DFT results

Task: estimate the r²SCAN result for beryllium replacing silicon in RhSi in Pnma.
Answer: Bader charge on Be 1.50 e, local magnetic moment on Be 0 μ_B, relaxation volume ΔV<sub>rel</sub> -4.0 Å^3, closest Be-Rh contact 2.39 Å and closest Be-Si contact 2.58 Å

Q: What does r²SCAN give for beryllium diffusion by exchange with a vacancy in TiB<sub>2</sub> in P6/mmm (on the Ti sublattice, in a pair with one Ti vacancy)?
A: The net atomic charge of Be from Bader analysis, lowest-energy state is 1.66 e, the Be magnetic moment in the lowest-energy configuration is 0 μ_B, the ground-state relaxation volume is -2.0 Å^3 and the shortest Be-B distance in the lowest-energy state is 1.92 Å.

Q: What does r²SCAN give for beryllium replacing boron in TaB<sub>2</sub> in P6/mmm?
A: The Bader charge on Be is 1.44 e, the local magnetic moment on Be is 0 μ_B, the relaxation volume ΔV<sub>rel</sub> is 2.1 Å^3 and the closest Be-B contact is 1.84 Å.

Task: estimate the r²SCAN result for beryllium replacing niobium in NbC in Fm-3m.
Answer: Bader charge on Be 1.71 e, local magnetic moment on Be 0 μ_B, relaxation volume ΔV<sub>rel</sub> -2.7 Å^3 and closest Be-C contact 1.88 Å

Q: What does r²SCAN give for a beryllium interstitial in TaTiN<sub>2</sub> in I4<sub>1</sub>/amd (atomically ordered alloy)?
A: The Bader charge on Be is 1.67 e, the local magnetic moment on Be is 0 μ_B, the relaxation volume ΔV<sub>rel</sub> is 9.8 Å^3 and the closest Be-N contact is 1.67 Å.

Task: estimate the r²SCAN result for Be<sub>i</sub> diffusion in TaN in P-6m2.
Answer: net Bader charge of the Be atom in the transition state 1.27 e, μ(Be) at the transition state 0 μ_B, relaxation volume at the saddle point 12.0 Å^3 and minimum Be-N distance at the transition state 1.38 Å

Task: estimate the r²SCAN result for beryllium diffusion by exchange with a vacancy in Ni<sub>3</sub>Si in Pm-3m (on the Ni sublattice, in a pair with one Ni vacancy).
Answer: net atomic charge of Be from Bader analysis, lowest-energy state 1.55 e, Be magnetic moment in the lowest-energy configuration 0 μ_B, ground-state relaxation volume -5.5 Å^3, shortest Be-Ni distance in the lowest-energy state 2.32 Å and shortest Be-Si distance in the lowest-energy state 2.52 Å

Q: What does r²SCAN give for Be<sub>i</sub> diffusion in CoSi<sub>2</sub> in Fm-3m?
A: The net Bader charge of the Be atom in the transition state is 1.59 e, the μ(Be) at the transition state is 0 μ_B, the relaxation volume at the saddle point is 9.8 Å^3, the minimum Be-Co distance at the transition state is 2.02 Å and the minimum Be-Si distance at the transition state is 2.07 Å.